Simulation summary

4H-SiC, pair made of sulfur substituting for carbon and antisite carbon on the silicon sublattice (S(C)–C(Si)), 4H polytype, charge +1, spin 1/2, on the hexagonal site of C and the quasi-cubic site of Si, about Cs symmetry, nucleus: Si with 4 C at 1.87 to 1.90 Å, 2.63 Å from the atom with the most spin by DFT-HSE06 (remark: the isotropic part lacks core polarization) -> isotropic ²⁹Si hyperfine coupling a -35.6 MHz, axial ²⁹Si hyperfine coupling b (A∥ = a + 2b) -2.15 MHz
Si, pair made of a substitutional germanium dopant and a substitutional gold dopant (Ge(Si)–Au(Si)), charge 0, spin 3/2, about C3v symmetry, nucleus: Si with 4 Si at 2.35 to 2.36 Å, 5.91 Å from the atom with the most spin, mean of 3 alike by PBEsol on HSE06 geometries (remark: the ground state is unsure; the isotropic part lacks core polarization) -> isotropic ²⁹Si hyperfine coupling a -7.70 MHz, axial ²⁹Si hyperfine coupling b (A∥ = a + 2b) -1.49 MHz